Calculated properties

gas-phase reaction LaCp2(nPr) → LaCp2 + nPr by a collision-limit estimate on CCSD(T)//PBE0-D3(BJ) (remark: not checked against measurements; a large T1 diagnostic) -> log10 of the upper-bound first-order rate constant (s⁻¹) in the high-pressure limit at 200 °C -10.7, log10 of the upper-bound first-order rate constant (s⁻¹) in the high-pressure limit at 300 °C -5.5, log10 of the upper-bound first-order rate constant (s⁻¹) in the high-pressure limit at 400 °C -1.8
gallium nitride, iridium replacing gallium (Ir(Ga)), total magnetic moment 2 μB for q = 0 and 3 μB for q = -1 by DFT-r2SCAN (remark: such barriers missed their lab check, and real ones can be far lower) -> classical barrier to electron trapping by the defect in charge state 0, from configuration-coordinate curves 0.05 eV, Marcus barrier for electron capture in charge state 0 0.05 eV, hole capture barrier from Marcus theory (initial charge state -1) 0.90 eV
bare Ru(0001), reaction Hf(MeCp)2Me(OMe) → C14H19HfO* + H* (by C-H scission; Hf(MeCp)2Me(OMe) = methoxo(methyl)bis(methylcyclopentadienyl)hafnium) at a full inhibitor layer of butylphosphonic acid (bound by BuPO3H2 → PC4H10O3* + ½ H2; 5.7 per nm²), less one molecule per cell,, 1.57 nm² cell, gas at 10 Pa by transition-state theory on rev-vdW-DF2//r2SCAN+rVV10 (remark: not checked against measurements; a higher saddle may lie on the way; a product has no bond to the surface, and might desorb; an unconfirmed saddle; the reference layer relaxed to a lower form; with estimated vibrations) -> log10(net TOF / s⁻¹) at 150 °C, without competing reactions -33.6, log10(net TOF / s⁻¹) at 250 °C, without competing reactions -28.0, log10(net TOF / s⁻¹) at 350 °C, without competing reactions -24.2
substitutional hafnium at the Zr site in the 180° polarization domain wall lying on (100) in Pca2_1 Hf0.5Zr0.5O2, tetragonal pattern continued through the wall, zero offset of the polar layers, cation order of alternating c planes, one defect (q = 0) per 51 Å² of wall, located at (0.5, 0, 0.5) in the cell of the nonpolar parent by LDA on r2SCAN+rVV10 geometries (remark: not checked against measurements) -> defect energy offset between the two domains, magnitude 0.001 eV
orthorhombic hafnium disilicide (space group Cmcm), Si_Hf-V_Hf pair by RPBE (remark: not checked against measurements) -> pair binding energy (energy cost of separating the pair) for Hf vacancy and Si on Hf's site 0.00 eV
bare TiN(100) slab, reaction [C4H7O]* + Mo(NtBu)2(NMe2)2 → NMe2* + [C4H7O]Mo(NtBu)2(NMe2)* (Mo(NtBu)2(NMe2)2 = bis(tert-butylimido)bis(dimethylamido)molybdenum) at a full inhibitor layer of butanal (bound by butanal → C4H7O* + ½ H2; 5.6 per nm²), less one molecule per cell,, 1.78 nm² supercell by rev-vdW-DF2//r2SCAN+rVV10 (remark: not checked against measurements; a product has no bond to the surface, and might desorb; other bonds change too) -> energy change of reaction from isolated reactants to adsorbed products 0.11 eV
amorphous InGaZnO4 generated with a cooling rate of 3 K/ps, O atom (bonded to 2 In and 2 Ga at 1.85 to 2.45 Å), pristine, quenched model 1 by DFT-r2SCAN (remark: such values missed their lab check; a learned potential made the glass) -> C_Q(¹⁷O) 3.48 MHz, asymmetry parameter of the nuclear quadrupole interaction 0.21
Si(110), with one H on each top Si atom, etch step (*Si)(*SiH)2SiH + H2(g) → (*SiH)2SiH2 + *SiH (H2 breaking the Si-Si back bond), 1.25 nm² cell by r2SCAN+rVV10 -> change Δp in the outward component of the cell's electric dipole moment from the starting surface to the activated complex 0.14 e Å, change in surface-normal dipole per cell with products adsorbed vs. the pre-reaction surface (outward positive) -0.04 e Å
F-terminated Si0.5Ge0.5(100)-(2×1) surface with one F per dimer atom, etch step (*Ge)(*GeF)(*Si)SiF + HF(g) → (*Ge)(*Si)SiF2 + *GeHF (HF breaking the Si-Ge dimer bond), 1.22 nm² cell, Si site starting with bonds of 1.59 Å to F, 2.36 Å to another Si, and 2.39 and 2.47 Å to Ge by transition-state theory on rev-vdW-DF2//r2SCAN+rVV10 (remark: r2SCAN+rVV10 missed its lab check on barriers; one random arrangement of the alloy) -> log10 of the rate per empty site in s⁻¹ for gas-phase reactant at 1 Torr crossing the barrier at 25 °C -10.6, log10 of the rate per empty site in s⁻¹ for gas-phase reactant at 1 Torr crossing the barrier at 250 °C -4.7, log10 of the rate per empty site in s⁻¹ for gas-phase reactant at 1 Torr crossing the barrier at 600 °C -1.5, log10(k/s⁻¹) from the adsorbed state at 25 °C -6.5, log10(k/s⁻¹) from the adsorbed state at 250 °C 1.8, log10(k/s⁻¹) from the adsorbed state at 600 °C 6.2
gallium arsenide, bismuth replacing gallium (Bi(Ga)), neutral defects at 1e20 cm⁻³ by r2SCAN + T-matrix and Boltzmann transport (remark: this method missed its lab check) -> mean phonon-defect scattering rate τ⁻¹ at a frequency of 0.5 THz 0.28 ns⁻¹, mean phonon-defect scattering rate τ⁻¹ at a frequency of 1 THz 18 ns⁻¹, mean phonon-defect scattering rate τ⁻¹ at a frequency of 1.5 THz 81 ns⁻¹, mean phonon-defect scattering rate τ⁻¹ at a frequency of 2 THz 90 ns⁻¹, mean phonon-defect scattering rate τ⁻¹ at a frequency of 3 THz 53 ns⁻¹, mean phonon-defect scattering rate τ⁻¹ at a frequency of 4 THz 13 ns⁻¹
Mo(NH2)(CO)* → Mo(NH)(CO)* + H* on the Mo/N-terminated β-Mo2N(001) surface by harmonic transition-state theory on optB88-vdW//rev-vdW-DF2 (remark: the same calculation in rev-vdW-DF2 missed its lab check on barriers) -> log10 k_fwd (s⁻¹) at 200 °C 0.5, log10 k_fwd (s⁻¹) at 300 °C 2.7, log10 k_fwd (s⁻¹) at 400 °C 4.3, base-10 logarithm of the per-site reverse rate constant in s⁻¹ at 300 °C and unit coverages 1.8
added Mg atom in a-Si2N2O, in the 0 charge state, mean over the most stable site of each cell by DFT-r2SCAN (remark: this method missed its lab check; a learned potential made the glass; the guest binds to a flaw of the glass in some cells) -> first-neighbour distance of the Mg atom 1.90 Å
Ga2O3 in the amorphous phase, H atom (of a hydroxyl; nearest O at 1.001 and 1.58 Å; its O has Ga at 1.97 Å (which has 5 O), Ga at 2.14 Å (5 O), Ga at 2.16 Å (4 O)) at interstitial H (charge -1; as a hydroxyl; nearest metals Ga at 2.6 Å, Ga at 2.6 Å, Ga at 2.8 Å, Ga at 2.8 Å and Ga at 2.9 Å) by DFT-r2SCAN (remark: such values missed their lab check, which had only other elements; a learned potential made the glass; metals trap two of the electrons, and in HSE06 such forms are almost never as stable as charge +1) -> ²H quadrupole coupling constant C_Q 0.186 MHz, asymmetry parameter of the nuclear quadrupole interaction 0.07
CHNH_ad → CNH_ad + H_ad on IrSi (011) (Si-terminated, axes b < a < c) by optB88-vdW//rev-vdW-DF2 (remark: not checked against measurements) -> energy of reaction with all species adsorbed separately 0.48 eV
hexagonal La2O3 (space group P-3m1), Al on La's site, charge +1, spin 1/2, about Cs symmetry, nucleus: O with 5 La at 2.67 to 2.80 Å and 4 O at 2.96 to 3.01 Å, with the most spin by DFT-HSE06 -> a_iso(¹⁷O) -41.5 MHz, oxygen-17 anisotropic hyperfine constant b, defined by A∥ = a + 2b -126 MHz, ¹⁷O quadrupole coupling constant -15.7 MHz, nuclear quadrupole coupling asymmetry η 0.00, net spin within the atom's Voronoi cell 0.882 electrons, N_s↑ − N_s↓ in the atom's PAW sphere 0.012 electrons
GeS2 glass, one Ar atom, deepest energy well in a single cell, centered 3.58 Å from the closest atom of the undisturbed matrix, with a closest contact of 3.61 Å between Ar and S by r2SCAN+rVV10 (remark: not checked against measurements; a learned potential made the glass) -> incorporation energy relative to the isolated gas species (negative if bound) -0.24 eV, zero-point correction to the dissolution energy 0.01 eV
the reaction hfac* + N2H4* → Hhfac* + NH2NH* on Cu(111), Hhfac: hexafluoroacetylacetone (enol), hfac: hexafluoroacetylacetonate by harmonic transition-state theory on RPBE//rev-vdW-DF2 (remark: a lower minimum lies just before the saddle) -> log₁₀(k_1/s⁻¹), forward step, per site with θ = 1 for each adsorbed reactant, T = 200 °C 8.0, log₁₀(k_1/s⁻¹), forward step, per site with θ = 1 for each adsorbed reactant, T = 300 °C 8.6, log₁₀(k_1/s⁻¹), forward step, per site with θ = 1 for each adsorbed reactant, T = 400 °C 9.0
gallium antimonide, carbon replacing gallium (C(Ga)), net charge +1 e by r2SCAN + T-matrix (remark: not checked against measurements; the defect's scattering is probably a little low; a weak resonance can come from the cell's size) -> resonance frequency for phonon scattering 2.7 THz
amorphous indium gallium zinc oxide with an atomic ratio of In:Ga:Zn = 4:2:3, In atom (with a share of the trapped electrons; neighbours O at 2.06, 2.21 and 2.24 Å; nearest metal In at 2.84 Å; 4.22 Å from the defect) at interstitial H (charge -1; as a hydroxyl; nearest metals Zn at 2.4 Å, In at 2.6 Å, In at 2.6 Å, In at 3.0 Å and In at 3.0 Å) by DFT-r2SCAN (remark: not checked against measurements; a learned potential made the glass; it may ionize in a larger cell; metals trap two of the electrons, and in HSE06 such forms are almost never as stable as charge +1; includes a lasting rearrangement of the glass; without the cell's charged background, about 0.2 eV higher per unit of positive charge; with the core hole its sign may differ) -> initial-state contribution to the In 1s binding energy shift from the average over In atoms in the defect-free film 0.23 eV, ΔE_B(In 1s, initial state) with respect to the same site in the defect-free cell -0.10 eV
gas-phase reaction GeCl3(NEt2) → GeCl3(NHEt) + C2H4 by transition-state theory on CCSD(T)//PBE0-D3(BJ) (remark: not checked against measurements) -> log10 of the high-pressure-limit rate constant in s⁻¹ at 200 °C -20.0, log10 of the high-pressure-limit rate constant in s⁻¹ at 300 °C -14.1, log10 of the high-pressure-limit rate constant in s⁻¹ at 400 °C -10.0
3C-silicon carbide, phosphorus replacing silicon (P(Si)), 1×10²⁰ cm⁻³ of defects in the +1 charge state, neglecting phonon-carrier scattering by r2SCAN + T-matrix and Boltzmann transport (remark: this method missed its lab check on dopants that give free carriers) -> LTC at 300 K with the defect modelled solely by its mass difference ΔM 499 W/m-K
cubic AlMo3 (space group Pm-3n), hydrogen diffusing interstitially, at the top of the highest barrier on the 3D diffusion pathway, 1 Al and 3 Mo neighboring H by DFT-r2SCAN -> energy ħω of the lower of the two H modes transverse to the diffusion path (frozen lattice) 179 meV, higher H vibrational frequency ħω normal to the jump path in a rigid host lattice 240 meV
amorphous HfO2 with 6.7×10¹⁴ OH/cm², reaction O-H* + MoO2Cl2 → O-MoOCl2(OH)*, 10 Pa gas pressure, 1.19 nm² cell by transition-state theory on optB88-vdW//r2SCAN+rVV10 (remark: r2SCAN+rVV10 missed its lab check on sticking probabilities; a higher saddle may lie on the way; one patch of a glass that a learned potential made; the product can fall back, so it assumes a further step that takes 1 s; with estimated vibrations) -> log10(net TOF / s⁻¹) at 150 °C, without competing reactions -2.3, log10(net TOF / s⁻¹) at 250 °C, without competing reactions -1.8, log10(net TOF / s⁻¹) at 350 °C, without competing reactions -2.7, log10(net TOF / s⁻¹) at 450 °C, without competing reactions -4.2
CH3NC(CH3)(O)NCH3* → CH3NC(CH3)(O)NCH2* + H* on Co(0001) by rev-vdW-DF2 (remark: not checked against measurements) -> energy of reaction with all species adsorbed separately -0.15 eV